Computed values

When rhombohedral HfSe2 (R-3m) (at a pressure of 0.5 GPa) is calculated with PET-OMat-S+D3(BJ) (machine-learned potential), the average volume per atom is 24.5 Å^3/atom.
We ran HSE on hexagonal ScInTe2 (P63/mmc) and found that its average volume per atom is 30.9 Å^3/atom.
We ran r2SCAN+D3(BJ) on trigonal SrV2PdS8 (P-3) and found that its average volume per atom is 21.2 Å^3/atom.
When monoclinic Ba2Ag5BiS6 (C2/m) is calculated with rev-vdW-DF2 (remark: doubtful: it includes the strain energy of another functional's geometry), the ΔE_f is -0.84 eV/atom.